Calculations on TiMo2C2 (R-3m) with LDA yield a spin-fluctuation repulsion parameter μₛ of 0.12.